Simulation summary

r2SCAN+D3(BJ) gives orthorhombic InScTe3 (Cmc21) a reciprocal of the direction-averaged inverse hole effective mass of 0.403 m_e.

r2SCAN+rVV10 gives Sn2HfPbO6 (R3) a reciprocal of the direction-averaged inverse hole effective mass of 0.497 m_e.

r2SCAN+D3(BJ) gives orthorhombic C2H6Br5SeTa (Cmc21) a reciprocal of the direction-averaged inverse hole effective mass of 2.361 m_e.

PBEsol predicts that rhombohedral Ca3O6Te (R-3) has a reciprocal of the direction-averaged inverse hole effective mass of 2.244 m_e, a G_VRH of 60.87 GPa, a polycrystalline Young's modulus (Hill) of 154.7 GPa, a c11 of 216.7 GPa and a c12 of 87.62 GPa.

r²SCAN gives cubic Ga4MnO8Zn (F-43m) (-2% (111) biaxial strain) (remark: doubtful) a reciprocal of the direction-averaged inverse hole effective mass of 3.520 m_e.

r2SCAN+rVV10+SOC predicts that monoclinic C6H6INO (P21) (at 0.5 GPa) has a reciprocal of the direction-averaged inverse hole effective mass of 1.665 m_e.

GAM gives tetragonal Br2Zn (I-42d) a reciprocal of the direction-averaged inverse hole effective mass of 1.044 m_e.

PBEsol gives trigonal Al3As2In3P4 (P3m1) (+2% (0001) biaxial strain) a reciprocal of the direction-averaged inverse hole effective mass of 0.218 m_e, a strain-induced change in total energy of 8.273 meV/atom and an average in-plane normal stress (+ tensile, − compressive) of 2.845 GPa.

r²SCAN predicts that trigonal F6GeMg (P-31c) (remark: doubtful) has a reciprocal of the direction-averaged inverse hole effective mass of 7.311 m_e.

LDA gives monoclinic AuGeInS2Se2 (C2) (uniaxial strain ε = +0.8% along [100]) (remark: doubtful) a reciprocal of the direction-averaged inverse hole effective mass of 1.255 m_e.

MS2 gives tetragonal AcInOSe2 (P4/nmm) a reciprocal of the direction-averaged inverse hole effective mass of 0.505 m_e.

HISS gives tetragonal MoN4Na2Si (I-4) (+4.5% (001) biaxial strain) (remark: doubtful) a reciprocal of the direction-averaged inverse hole effective mass of 1.828 m_e.